Simulation summary

With DFT-r2SCAN, we obtain for RbGaCr₂O₈ [#12] an effective hole mass parallel to b of 1.4 m₀, an effective mass of holes at an angle of 18° to [101̄] of 6.3 m₀ and an effective mass of holes at an angle of 22° to [101] of 21 m₀.
With r²SCAN+rVV10, we obtain for Ag₂GeSe₂S [#36] an effective hole mass parallel to a of 0.54 m₀, an effective mass of holes in the c direction of 1.6 m₀ and an effective hole mass parallel to b of 2.5 m₀.